1. Sc8InGa2 in Immm, No. 71: r2SCAN meta-GGA resistivity times mean free path along worst axis 104 ×10⁻¹⁶ Ω m²
2. PdAgZn2 in P4/mmm, No. 123: r2SCAN meta-GGA resistivity times mean free path along worst axis 8.23 ×10⁻¹⁶ Ω m²
3. ScZnIn2 in Cmcm: r2SCAN meta-GGA resistivity times mean free path along worst axis 19.9 ×10⁻¹⁶ Ω m²
4. BaSrGa3 in Cmcm, No. 63: r2SCAN meta-GGA resistivity times mean free path along worst axis 144 ×10⁻¹⁶ Ω m²
5. Cu3Ag in Cmcm, No. 63: r2SCAN meta-GGA resistivity times mean free path along worst axis 8.66 ×10⁻¹⁶ Ω m²
6. Ba2AgAu3Sn4 in P-4m2, No. 115: r2SCAN meta-GGA resistivity times mean free path along worst axis 29.6 ×10⁻¹⁶ Ω m²
7. orthorhombic CaFeO3: r2SCAN+U resistivity times mean free path along worst axis 36.6 ×10⁻¹⁶ Ω m², spin polarisation of current 100 %
8. Ni3AsP in P21/c: r2SCAN meta-GGA resistivity times mean free path along worst axis 31.9 ×10⁻¹⁶ Ω m²
9. Sr2CuTiSe5 in Cmc21, No. 36: r2SCAN meta-GGA resistivity times mean free path along worst axis 187 ×10⁻¹⁶ Ω m²
10. Sc3As2 in Pnma: r2SCAN meta-GGA resistivity times mean free path along worst axis 74.1 ×10⁻¹⁶ Ω m²
11. Sr3Zn8Ga3 in C2/m: r2SCAN meta-GGA resistivity times mean free path along worst axis 27.2 ×10⁻¹⁶ Ω m²
12. ScCu8In3 in R3m, No. 160: r2SCAN meta-GGA resistivity times mean free path along worst axis 26.0 ×10⁻¹⁶ Ω m²